{"compound": "Zr2FeZn", "space_group": "P4/mmm", "method": "DFT (r2SCAN)", "Im ε_inter at ħω = 3 eV": 17, "Im ε_inter at ħω = 5 eV": 7.0}
{"compound": "tetragonal Sr4BiSbO", "space_group": "I4mm, no. 107", "method": "r2SCAN+rVV10", "shear modulus [GPa]": 28.5, "Young modulus [GPa]": 69.5, "Poisson's ratio (μ)": 0.22, "density ρ [g/cc]": 5.36, "modulus of hydrostatic compression [GPa]": 40.9, "elastic anisotropy index Aᵁ": 0.24}
{"compound": "orthorhombic ordered KI0.25Br0.5Cl0.25", "space_group": "Imma, no. 74", "method": "r2SCAN+rVV10 shifted to the HSE06 gap", "refractive index extrapolated to infinite wavelength": 1.63, "high-frequency dielectric constant ε∞": 2.66, "real refractive index (589 nm)": 1.66, "optical birefringence (λ → ∞)": 0.001, "optical anisotropy Δn (589 nm)": 0.002, "Abbe number (νd)": 35}
{"compound": "orthorhombic Rb2KCdCl5", "space_group": "Immm, no. 71", "method": "r2SCAN+rVV10", "EFG tensor eigenvalue Vzz for Rb [×10²¹ V/m²]": -3.55, "asymmetry parameter of the electric field gradient at Rb": 0.00, "magnitude of CQ(Rb) [MHz]": 11.5, "highest NQR transition frequency for Rb [MHz]": 5.73, "EFG tensor eigenvalue Vzz for K [×10²¹ V/m²]": 0.82, "asymmetry parameter of the electric field gradient at K": 0.86}
{"compound": "orthorhombic BaMg2P2", "space_group": "Fddd, no. 70", "method": "r2SCAN+rVV10", "shear modulus [GPa]": 20.2, "Young modulus [GPa]": 53.8, "Poisson's ratio (μ)": 0.33, "density ρ [g/cc]": 3.27, "modulus of hydrostatic compression [GPa]": 53.7, "elastic anisotropy index Aᵁ": 4.6}
{"compound": "tetragonal Ba4HfNb9O18", "space_group": "P4/mmm, no. 123", "method": "DFT (r2SCAN)", "number of electrons in occupied 2p states per O atom": 4.9, "oxygen 2p band centre (filled states only, Fermi level at zero) [eV]": -5.54}
{"compound": "orthorhombic ZnGaAl4", "space_group": "Cmcm, no. 63", "method": "DFT (r2SCAN)", "unscreened free-carrier plasma energy ħω_p [eV]": 8.49, "minimum unscreened plasma energy over polarizations [eV]": 8.30, "energy of the lowest plasmon mode [eV]": 14.78, "localized surface plasmon resonance quality factor −ε1/ε2 at 633 nm": 1.6, "solar absorptance αs (opaque) [%]": 12, "visible light transmission (VLT) through a 10 nm film [%]": 9}
{"compound": "Sc4ZnIn3", "space_group": "P4/mmm", "method": "DFT (r2SCAN)", "formation energy per atom [eV atom⁻¹]": -0.51}
{"compound": "monoclinic Y2WO6 (yttrium oxytungstate)", "space_group": "P2/c, no. 13", "method": "DFT (r2SCAN)", "elastic stiffness C44 [GPa]": 85.3, "elastic stiffness C55 [GPa]": 89.1, "elastic stiffness C66 [GPa]": 61.8, "elastic stiffness C15 [GPa]": -6.9, "elastic stiffness C25 [GPa]": -11.0, "elastic stiffness C35 [GPa]": -25.7}
{"compound": "tetragonal PbCdSnBr6", "space_group": "P4_2nm, no. 102", "method": "r2SCAN+rVV10", "average Bader volume of Pb [Å³]": 25.4, "average Bader volume of Cd [Å³]": 17.2, "average Bader volume of Sn [Å³]": 23.5, "average Bader volume of Br [Å³]": 39.9}
{"compound": "monoclinic Li2Ni(CO3)2", "space_group": "P2_1/c, no. 14", "method": "hybrid DFT (HSE06)", "highest Ni on-site moment magnitude within atom-centered spheres [Bohr magnetons]": 1.71}
{"compound": "monoclinic Li2PbThSe4", "space_group": "P2/m, no. 10", "method": "r2SCAN+rVV10 shifted to the HSE06 gap", "calculated absorption edge offset above Eg [eV]": 1.06, "energy at which direct absorption first reaches 10 per micrometre [eV]": 3.20, "589 nm absorption coefficient due to k-conserving transitions [per μm]": 0.00, "ideal solar conversion efficiency of a 0.5 micron thick PV cell without phonon-assisted absorption [%]": 6.5}
{"compound": "rhombohedral Cs4La3NpS8", "space_group": "R-3m, no. 166", "method": "r2SCAN+rVV10", "Np local moment [Bohr magnetons]": 3.66}
{"compound": "triclinic Mg2(SO3)(SO4)", "space_group": "P-1, no. 2", "method": "DFT (r2SCAN)", "V/N [Å³ per atom]": 12.8}
{"compound": "orthorhombic Y6Ru5In", "space_group": "Cmmm, no. 65", "method": "DFT (r2SCAN)", "density of states at the Fermi level [per eV per atom]": 0.38}
{"compound": "tetragonal V2Pd3", "space_group": "I4/mmm, no. 139", "method": "DFT (r2SCAN)", "average vanadium spin moment with its induced spin polarisation included [Bohr magnetons]": 2}